Computed values

Si(001)-(2×1), bare except at the reaction site, reaction PH2* → PH* + H* (decomposition of an adsorbed fragment; the group's H moves to a surface Si atom that is three or more bonds from its site, and its P atom bonds to a surface Si atom that is bonded to its site) at neighbouring atoms of two dimers in one row (Si-PH2 and Si-H), surface cell area 2.36 nm² / r2SCAN+rVV10 (remark: this method missed its lab check on barriers; a state with two lone dangling bonds may have a lower, spin-polarized form; the reference surface isn't in its lowest form) / forward activation energy: 0.73 eV / barrier for the reverse reaction: 1.88 eV
gas-phase dissociative ionization e⁻ + SnMe3(NHtBu) → SnMe3⁺ + NHtBu + 2 e⁻ / PBE0-D3(BJ)//ωB97X-D3(BJ) (remark: not checked against measurements) / E_th (thermochemical, 0 K): 9.21 eV
zinc-blende GeSi, substitutional lanthanum impurity at the germanium site, ordered structure, charge state -1, off-center La resembling an interstitial–vacancy pair, free-carrier scattering neglected, defect concentration 1 × 10²⁰ cm⁻³ / HSE06 (partly with r2SCAN force constants) + T-matrix and Boltzmann transport (remark: the same calculation in r2SCAN missed its lab check on dopants that give free carriers; from a small supercell, whose images affect the defect strongly; the real, disordered material conducts heat much less well; rough, as an atom is too loosely held to be harmonic) / κ_L at 200 K: 29.3 W/m·K / κ_L at 400 K: 19.0 W/m·K / κ_L at 600 K: 15.4 W/m·K
interstitial Mg in a-SiN:H with 20 at.% H, charge q = +2, E_F − E_VBM = E_g/2, mean of the per-cell minimum-energy sites / r2SCAN+rVV10 on r2SCAN geometries (remark: not checked against measurements; the glass is a bond-switching model; the guest binds to a flaw of the glass in some cells) / insertion energy relative to bulk Mg: 0.09 eV / E_sol vs. isolated Mg atom: -1.73 eV